Q: What does PET-OMAD-S (machine-learned potential) give for rhombohedral ordered ZnS0.5Te0.5 (R3m, rhombohedral)?
A: The elastic stiffness constant C44 is 20.19 GPa, the Poisson's ratio (Voigt–Reuss–Hill average) is 0.310, the polycrystalline longitudinal sound velocity is 4.229 km/s, the polycrystalline transverse sound velocity is 2.220 km/s and the Debye characteristic temperature from elastic data is 258.1 K.